| Formula | Symmetry | Method | Hole mass (harmonic mean over directions) [m_e] |
|---|---|---|---|
| ZnSnBr6 | R-3 | DFT-PBEsol | 0.492 |
| HfZr2TiO8 | I-4 | revTPSS | 1.571 |